Computed values

With harmonic transition-state theory on optB88-vdW//rev-vdW-DF2, we obtain for Si3H8* scission to SiH3SiHSiH3* + H* over Ni-terminated δ-phase Ni2Si (100) (lattice axes b < a < c) carrying 5.7 preadsorbed CO per nm² (1.05 nm² cell) (remark: the same calculation in rev-vdW-DF2 missed its lab check on clean surfaces' barriers; the layer rearranges into a higher form than its reference, and a lower one may exist; an adsorbate has partly split) a log10 of the backward rate constant in s⁻¹ (300 °C, per site at unit coverages) of 7.1. Calculations on the reaction MoCp2* → Mo(Cp)* + (Cp)* on Si-terminated hexagonal MoSi2(10-11) with harmonic transition-state theory on rev-vdW-DF2 (remark: this method missed its lab check on barriers) yield a log10 of the backward rate constant in s⁻¹ (300 °C, per site at unit coverages) of 2.1. With harmonic transition-state theory on RPBE//rev-vdW-DF2, we obtain for the elementary reaction *Al(Me-amd)(C2H5)2 → *Al(Me-amd)(C2H5) + *C2H5 on RuAl(110) (Al/Ru termination) (Me-amd: N,N'-dimethylacetamidinate) a log10 of the backward rate constant in s⁻¹ (300 °C, per site at unit coverages) of 1.7 and a log10 of the reaction probability per collision from the gas (300 °C) of -14.2. Calculations on the reaction Si2H6* → 2 SiH3* on Si-terminated PtSi(011) (axes b < a < c) precovered with 3.8 CH2CHCH2 per nm² (1.58 nm² cell) with harmonic transition-state theory on RPBE//rev-vdW-DF2 (remark: the barrier may be too high, as the path starts above the reactants' lowest state) yield a log10 of the backward rate constant in s⁻¹ (300 °C, per site at unit coverages) of -8.2 and a log10 of the reaction probability per collision from the gas (300 °C, if the layer doesn't block it) of -21.9. With harmonic transition-state theory on rev-vdW-DF2, we obtain for SiH3Cl* → SiH2Cl* + H* on W-precovered, Si-terminated tetragonal WSi2(112) (18.5 W/nm²) (1.24 nm² cell) (remark: this method missed its lab check on clean surfaces' barriers; an adsorbed state may be short-lived; the surface itself rearranges; the layer rearranges into a higher form than its reference, and a lower one may exist; the layer is metastable; only an estimate, as no saddle converged; may be too fast, as any rise to the separated fragments isn't counted; a reactant or product has no intact minimum) a log10 of the backward rate constant in s⁻¹ (300 °C, per site at unit coverages) of 1.1. Calculations on the reaction CH3OH* → CH3* + OH* on Ir(211) precovered with 12.8 F per nm² (1.09 nm² cell) with harmonic transition-state theory on rev-vdW-DF2 (remark: this method missed its lab check on clean surfaces' barriers; the layer rearranges into a higher form than its reference, and a lower one may exist; the barrier may be far too high, as the path may not begin at the reactant's lowest pose) yield a log10 of the backward rate constant in s⁻¹ (300 °C, per site at unit coverages) of 4.9. Calculations on the surface reaction HCOOH* → HCO* + OH* on Rh(111) precovered with 1.9 (EtCp)/nm² (1.57 nm² cell) with harmonic transition-state theory on RPBE//rev-vdW-DF2 yield a log10 of the backward rate constant in s⁻¹ (300 °C, per site at unit coverages) of 11.4. With harmonic transition-state theory on rev-vdW-DF2, we obtain for the decomposition of HCOOH* to COOH* + H* on the (10-15) surface of ruthenium precovered with ethylbenzene at 1.8 molecules per square nanometer (1.69 nm² cell, PhEt: ethylbenzene) (remark: this method missed its lab check on clean surfaces' barriers; the saddle is mainly another motion than the bond's breaking) a log10 of the backward rate constant in s⁻¹ (300 °C, per site at unit coverages) of 5.5. With harmonic transition-state theory on RPBE//rev-vdW-DF2, we obtain for Si2H6(ads) → 2 SiH3(ads) on NbSi2(10-12) (Si-terminated) with a preadsorbed I coverage of 5.2 nm⁻² (1.53 nm² cell) (remark: the layer rearranges into a higher form than its reference, and a lower one may exist; an adsorbed state may be short-lived; no saddle, and the path may rise further) a log10 of the backward rate constant in s⁻¹ (300 °C, per site at unit coverages) of -10.7. With harmonic transition-state theory on r²SCAN+rVV10//rev-vdW-DF2, we obtain for the reaction Si3H8* → SiH3SiHSiH3* + H* on Si-terminated CoSi2(111) precovered with 2.7 Me-amd per nm² (1.49 nm² cell, Me-amd: N,N'-dimethylacetamidinate) (remark: the same calculation in rev-vdW-DF2 missed its lab check on clean surfaces' barriers; the layer rearranges into a lower form than its reference; the layer has a lower arrangement that the search missed; the surface itself rearranges; the layer rearranges into a higher form than its reference, and a lower one may exist) a log10 of the backward rate constant in s⁻¹ (300 °C, per site at unit coverages) of 0.4. Calculations on Si3H8* → SiH3SiH2* + SiH3* on the Co/Si-terminated CoSi(100) surface with 0.6 iPr-dad nm⁻² preadsorbed (1.56 nm² cell, iPr-dad: 1,4-diisopropyl-1,4-diazabutadiene) with harmonic transition-state theory on rev-vdW-DF2 (remark: this method missed its lab check on clean surfaces' barriers) yield a log10 of the backward rate constant in s⁻¹ (300 °C, per site at unit coverages) of 4.2 and a log10 of the reaction probability per collision from the gas (300 °C, if the layer doesn't block it) of 0.0. With harmonic transition-state theory on optB88-vdW//rev-vdW-DF2, we obtain for the reaction SiBrI2* → SiI2* + Br* on Si-terminated C49-TiSi2(021) (axes a < c < b) (remark: the same calculation in rev-vdW-DF2 missed its lab check on barriers; an adsorbate has partly split; the surface itself rearranges) a log10 of the backward rate constant in s⁻¹ (300 °C, per site at unit coverages) of 5.1. With harmonic transition-state theory on r²SCAN+rVV10//rev-vdW-DF2, we obtain for the reaction HCl* → Cl* + H* on Ru/Si-terminated CsCl-type RuSi(110) precovered with 6.2 P per nm² (0.97 nm² cell) (remark: the same calculation in rev-vdW-DF2 missed its lab check on clean surfaces' barriers; the surface itself rearranges) a log10 of the backward rate constant in s⁻¹ (300 °C, per site at unit coverages) of 6.7. With harmonic transition-state theory on rev-vdW-DF2, we obtain for SiH3CH3* → SiH2CH3* + H* on Ni/Si-terminated NiSi(111) with 2.6 preadsorbed PF3 per nm² (1.16 nm² cell) (remark: this method missed its lab check on clean surfaces' barriers; the layer rearranges into a higher form than its reference, and a lower one may exist) a log10 of the backward rate constant in s⁻¹ (300 °C, per site at unit coverages) of -0.7. With harmonic transition-state theory on RPBE//rev-vdW-DF2, we obtain for the elementary step SiHCl3* → SiHCl2* + Cl* on the Si-terminated (10-12) surface of TaSi2 at a preadsorbed Si coverage of 11.8 nm⁻² (1.53 nm² cell) a log10 of the backward rate constant in s⁻¹ (300 °C, per site at unit coverages) of -6.9 and a log10 of the reaction probability per collision from the gas (300 °C) of -15.4. With harmonic transition-state theory on RPBE//rev-vdW-DF2, we obtain for the decomposition of adsorbed CNH2 into adsorbed NH2 and adsorbed C on Al/Cu-terminated θ-CuAl2(101) (remark: the surface itself rearranges) a log10 of the backward rate constant in s⁻¹ (300 °C, per site at unit coverages) of -1.2.